Crystal	Space group	System	Method	Remark	Result	expt.
CrNi2Al3	P4/mmm	+1% biaxial strain in the (001) plane	r2SCAN	not the ground state	volume 12.5 Å³ per atom	-
Co2NiCu	P21/m	+3% uniaxial strain along [100], other dimensions held	PBEsol	-	mean distance to the nearest neighbour 2.439 Å; shortest distance from Co to its first shell of neighbours 2.421 Å; longest distance from Co to its first shell of neighbours 2.578 Å	-
TiS2O6	P-3m1	on the lattice of ZrS2O6	DD-RSH-CAM	-	calculated band gap 3.86 eV	-
EuTmCuS3	Cmcm	-	PBE+U	-	energy of formation -1.93 eV per atom	-
LiTiRhGe	F-43m	-	PBEsol	-	density 7.155 g/cm³; mean distance to the nearest neighbour 2.589 Å; lattice constant a 5.980 Å; mean distance from the Ti site to its 8 nearest neighbours 2.589 Å	-
Co4Ni3Ga	I4/mmm	+1% biaxial strain in the (001) plane	r2SCAN	-	density of states within about 0.2 eV of the Fermi level 0.840 states/eV per atom; spin polarisation near the Fermi level -65.47 %; largest spin moment on one atom 1.824 μB	-
Ta2W3Ti2	R-3m	-	r2SCAN+SOC	-	volume 16.5 Å³ per atom	-
4Hb-TaSe2	P63/mmc	+2.4% biaxial strain in the (10-10) plane	TM	-	calculated band gap 0.00 eV	unstrained TaSe2 (2H, P63/mmc): band gap 0 eV (a metal, no gap)
VMn3Te8	R-3m	-	rev-vdW-DF2	-	volume 25.8 Å³ per atom	-
AlB5N3As3	Amm2	-	rev-vdW-DF2	-	energy of formation 0.08 eV per atom	-
TiO	P-62m	-0.75% biaxial strain in the (0001) plane	HSE03	-	density of states within about 0.2 eV of the Fermi level 0.067 states/eV per atom	-
TaTiPtAl3	P-3m1	P-3m1 order with 62% unlike pairs	vdW-DF3-opt1	-	density of states within about 0.4 eV of the Fermi level 0.683 states/eV per atom	-
CrV2NbN4	C2/m	-	BLYP	-	calculated band gap 0.00 eV	-
W4AuGeC2	P-6m2	-	PBEsol	-	density of states within about 0.2 eV of the Fermi level 0.550 states/eV per atom; shear modulus (Hill average) 88.36 GPa; Young's modulus (Hill average) 237.9 GPa; elastic constant C11 365.3 GPa; elastic constant C12 162.8 GPa; elastic constant C13 227.6 GPa	-
V5Co	Cmmm	+1.5% biaxial strain in the (001) plane	PET-OMat-S (machine-learned potential)	-	volume 12.9 Å³ per atom	-
TiPt2Al	P4/mmm	-	MACE-MPA-0 (machine-learned potential)	-	elastic constant C44 108.8 GPa; Poisson's ratio (Hill average) 0.331; longitudinal speed of sound in a polycrystal 4.838 km/s; transverse speed of sound in a polycrystal 2.433 km/s; elastic Debye temperature 330.1 K	-
SnPt2SSe5	Cm	-	HSE06+D3(BJ)	-	calculated band gap 0.96 eV	-
TiNb3W3Al	R3	+1.5% uniaxial strain along [11-20]	r2SCAN	-	density of states within about 0.2 eV of the Fermi level 0.558 states/eV per atom; energy relative to the unstrained cell 3.012 meV/atom; uniaxial stress, positive in tension 3.786 GPa	-
PN2Cl5	P1	-	PET-MAD-S 1.6+D3(BJ) (machine-learned potential)	-	bulk modulus 6 GPa	-
LaFe2Pb	P63/mmc	-	AM05	-	net moment 0.86 μB per atom	-
PbSnO2Br2	P4mm	-	SCAN	-	density of states within about 0.2 eV of the Fermi level 0.466 states/eV per atom	-
UCu2Ge2	P4/nmm	-	PBEsol+SOC	-	net moment 0.38 μB per atom	UCu2Ge2 (I4/mmm): saturation moment per atom 0.176 μB
ordered W0.5Mo0.5CrC	Pm	-	HSE03	-	calculated band gap 0.00 eV	-
CaCuBi	Pnma	-	PBEsol	without LO-TO splitting	top optical phonon 209 cm⁻¹	-